Simulation summary

Crystal	Space group	Case	Theory	Remark	Principal component of A(¹⁷O) with the smallest absolute value [MHz]	Intermediate-magnitude principal value of the ¹⁷O hyperfine tensor [MHz]	Largest-magnitude principal value of the ¹⁷O hyperfine tensor [MHz]	Core-polarisation term of the isotropic ¹⁷O HFCC [MHz]
monoclinic hafnia	P2<sub>1</sub>/c	pair made of substitutional Ti on the Hf site and substitutional N on the O site, charge 0, spin 1/2, on the O site with 3 Hf at a mean 2.08 Å, about C1 symmetry, nucleus: O with 1 Ti at 1.87 Å and 2 Hf at 2.12 to 2.19 Å, 2.65 Å from the atom with the most spin	DFT-HSE06	this charge is never the stable one	-3.88	-4.53	-32.8	8.10
monoclinic zirconium dioxide	P2<sub>1</sub>/c	pair made of interstitial O and substitutional Si on the Zr site, charge +1, spin 1/2, about C1 symmetry, nucleus: O with 4 Zr at 2.13 to 2.27 Å, 3.62 Å from the atom with the most spin	DFT-HSE06	-	-1.41	-1.46	-10.3	2.29
theta-aluminum oxide	-	substitutional Mg on the Al site, charge 0, spin 1/2, on the Al site with 6 O at a mean 1.93 Å, about C1 symmetry, nucleus: O with 3 Al at 1.77 to 1.89 Å, 3.08 Å from the atom with the most spin	DFT-HSE06	HSE06, which gave the structure, may spread the hole too far	0.85	0.92	-10.2	2.86